Task: estimate the evGW0 from r2SCAN result for BaGe2P2 (P42mc).
Answer: Eg^dir (evGW₀) 1.45 eV

Task: estimate the r2SCAN result for Hf2SnP (P63/mmc).
Answer: calculated density 10.27 g cm⁻³, E_compound − E_competing phases 55 meV atom⁻¹, cohesive energy (E_coh) 5.73 eV/atom and density of states at the Fermi level 0.71 per eV per atom

Q: What does r2SCAN+rVV10 give for Zr4CN3 (R-3m)?
A: The bulk modulus K is 258 GPa.

Task: estimate the r2SCAN+rVV10 result for LiAcN (P4/nmm).
Answer: V/N 21.0 Å3/atom